{"formula": "the product complex of the gas-phase ligand exchange In(CH3)2F + Al(CH3)3 → In(CH3)3 + Al(CH3)2F", "case": "singlet", "xc": "ωB97X-D3(BJ)", "entropy change from the isolated reactants at 298 K and 1 bar [J/(mol K)]": -181.4, "sum of Hirshfeld charges on the atoms of the first reactant [e]": 0.06}
{"formula": "amorphous oxide with a metal composition of In:Ga:Zn = 2:2:1", "case": "Ga atom (bonded to 4 O; 2.67 Å from the defect) at interstitial H (charge -1; as a hydroxyl; nearest metals In at 2.6 Å, Ga at 2.7 Å, In at 2.8 Å, Ga at 2.8 Å and In at 2.8 Å)", "xc": "r2SCAN meta-GGA", "remark": "such values missed their lab check; a learned potential made the glass; metals trap two of the electrons, and in HSE06 such forms are almost never as stable as charge +1; includes a lasting rearrangement of the glass", "⁷¹Ga NMR quadrupolar coupling parameter C_Q [MHz]": 15.2, "EFG tensor asymmetry": 0.36}